Simulation summary

crystal & symmetry & system & theory & remark & activation energy for Hf-vacancy-mediated diffusion at equilibrium under Hf-rich conditions, referenced to the most stable site [eV] & activation energy for Hf-vacancy-mediated diffusion at equilibrium under B-rich conditions, referenced to the most stable site [eV] \\
\hline
HfB₂ & P6/mmm, No. 191 & dissolved Re, chemical potentials bounded by the elemental phases or spontaneous vacancy formation, competing compounds not considered & optB86b-vdW on r²SCAN geometries & the same calculation in r2SCAN missed its lab check; may not be converged with the cell's size; this route is in doubt & 9.97 & 6.85 \\